First-principles data

Mg2CdZnO4(11-20) in P3m1, 6.7 Å thin film / GGA-PBEsol / surface energy 1.06 J/m2